Computed values

Calculations on Ag on Si's site in 3C-SiC [F-43m] (3C polytype, charge 0, spin 3/2, about Td symmetry, nucleus: Si with 4 C at 1.89 Å, 5.34 Å from the atom with the most spin, mean of 12 alike) with HSE06 (remark: the isotropic part lacks core polarization) yield a ²⁹Si principal hyperfine coupling constant (smallest in magnitude) of 0.41 MHz, a ²⁹Si principal hyperfine coupling constant (intermediate in magnitude) of 0.52 MHz and a ²⁹Si principal hyperfine coupling constant of largest magnitude of 0.57 MHz.